{"formula": "underdense amorphous InGaZnO4 of density 5.53 g/cm³", "case": "O atom (bonded to 1 In, 1 Ga and 1 Zn at 1.84 to 2.06 Å), quenched, defect-free, sample ID 5", "xc": "LAK on r2SCAN geometries", "remark": "such values missed their lab check; a learned potential made the glass", "quadrupole coupling C_Q of ¹⁷O [MHz]": 4.65}